Simulation summary

At the r2SCAN+rVV10 level, SiHMe3 adsorbed on Si(100)-(2×1), with one Cl on each dimer atom (adsorbed without dissociation, 0.85/nm²) (remark: not checked against measurements) shows a ΔE$_{ads}$ (negative means binding) of -0.28 eV.

At the harmonic transition-state theory on rev-vdW-DF2 level, the surface reaction NH(ads) → H(ads) + N(ads) on Ni(111) (remark: this method missed its lab check on barriers) shows a 200 °C forward rate constant, log10(k/s⁻¹) of 0.8, a 300 °C forward rate constant, log10(k/s⁻¹) of 3.1, a 400 °C forward rate constant, log10(k/s⁻¹) of 4.7 and a 300 °C reverse rate constant per site at unit coverages, log10(k/s⁻¹) of 4.8.

According to ωB97M-V/SMD//B3LYP-D4, the aqueous cleavage of the Al-N bond of [Al(OH)3-NH2]⁻ (a cluster model of AlN in an alkali) by acid hydrolysis with H3O⁺ (3 additional explicit water molecules, 1 M etchant, hydrolysis) (remark: this method missed its lab check; includes the metal's uptake of water; the metal may hold too few waters) has a free energy of the pre-reaction complex with respect to the isolated reactants at 25 °C of -105.7 kJ/mol, a ΔG‡ (Al–N cleavage, 25 °C, vs. separated reactants) of -76.6 kJ/mol and a Gibbs free energy change from the separated reactants to the product complex at 25 °C of -119.6 kJ/mol.

According to r2SCAN+rVV10, the reaction O-H* + MoF6 → O-MoF5* + HF at a full inhibitor layer of butylphosphonic acid (bound by BuPO3H2 + OH* → PC4H10O3* + H2O; 5.4 per nm²), less one molecule per cell, on amorphous Al2O3 with 7.2 OH per nm² (1.11 nm² cell) (remark: one patch of a glass that a learned potential made; the reference layer relaxed to a lower form; the slab has a lower form) has a net Bader charge of the reacting O atom at the TS of -1.21 e, a net Bader charge of the reacting H atom at the TS of 0.68 e, a net Bader charge of the reacting Mo atom at the TS of 3.11 e and a net Bader charge of the reacting F atom at the TS of -0.72 e.

At the r2SCAN with HSE06 band edges level, the Pt$_{Si}$ defect in alpha-quartz SiO$_2$ (P3$_2$21, No. 154) (remark: such peaks were too low in GaN) shows an emission maximum assuming radiative electron capture by a center of charge 0 of 3.01 eV.

According to r2SCAN-D4//PBE0-D3(BJ), the gas-phase reaction Mg(mmp)2 → Mg(mmp) + mmp (mmp: 1-methoxy-2-methyl-2-propoxo) (remark: not checked against measurements) has a BDE at 298 K of 453.5 kJ/mol.

At the LAK on r2SCAN geometries level, a Zn atom (bonded to 4 O; 3.60 Å from the defect) at an O vacancy (charge 0; the missing O was bonded to 2 Ga and 2 Zn; nearest metals Ga at 1.4 Å, Ga at 1.6 Å, Zn at 2.1 Å, Zn at 2.5 Å and Zn at 3.3 Å) in a-InGaZnO (In:Ga:Zn = 1:3:6) (remark: such values missed their lab check; a learned potential made the glass) shows an electric quadrupole interaction constant C_Q(⁶⁷Zn) of -14.1 MHz.

According to harmonic transition-state theory on r2SCAN+rVV10//rev-vdW-DF2, the reaction (CH3)2NNH2* → CH3N(CH3)NH* + H* on N/Ti-terminated TiN(100) (remark: the same calculation in rev-vdW-DF2 missed its lab check on barriers) has a 200 °C forward rate constant, log10(k/s⁻¹) of 6.8, a 300 °C forward rate constant, log10(k/s⁻¹) of 7.8, a 400 °C forward rate constant, log10(k/s⁻¹) of 8.5, a 300 °C reverse rate constant per site at unit coverages, log10(k/s⁻¹) of 6.5 and a common logarithm of the reaction probability per molecule striking the surface from the gas at 300 °C of -0.1.

According to ωB97X-D3(BJ), gaseous Cu(CO)3 (name: tricarbonylcopper) has a central atom–ligand distance d(Cu–C) of 1.863 angstrom and an angle subtended at Cu by two C atoms of 120 deg.

According to RPBE, As replacing Si at the (011) twin boundary in NiSi with the MnP structure (0.66 nm² per solute atom) (remark: not checked against measurements) has a change in Griffith work of interfacial separation per solute atom (Rice-Wang, negative if embrittling), solute at the energetically preferred site on either fracture surface of -1.26 eV.

At the HSE06 ΔSCF level, a Hf atom (bonded to 6 O at 1.95 to 2.36 Å and 1 F at 2.09 Å; bonded to the added F; 1.4 Å into the amorphous HfO2 from the interface) at an O vacancy with added F (charge -1; 1.6 Å into the amorphous HfO2 from the interface) in a stack of amorphous HfO$_2$ film on amorphous SiO$_2$ (remark: atoms' shifts narrowly missed their lab check; one small model of the interface; includes a wider rearrangement of the stack; atoms move off their sites; the frozen core made Hf's shifts 21% too large in test molecules) shows a ΔBE (Hf 4f, same atom, with defect minus without) of 0.02 eV.

According to transition-state theory on rev-vdW-DF2//r2SCAN+rVV10 (no better than guessing on published processes), the initial uptake of (2,4-dimethylpentadienyl)(ethylcyclopentadienyl)ruthenium after the inhibitor butylphosphonic acid (100 Pa; a full layer wherever it stays) on adsorbate-free TiN(100) paired with non-crystalline SiO$_2$ bearing 4.1 OH per square nanometre (10 Pa precursor partial pressure) (remark: this method missed its lab check on sticking probabilities; first steps on ideal surfaces, not a film's selectivity; one patch of a glass that a learned potential made; the slab has a lower form; this approach missed its lab check on selectivity; uptake on SiO2 is rough; uptake on TiN(100) may be too low) has a log₁₀ of the uptake-rate ratio of TiN(100) to SiO$_2$ at 150 °C of -90.0 and a log₁₀ of the uptake-rate ratio of TiN(100) to SiO$_2$ at 350 °C of -60.2.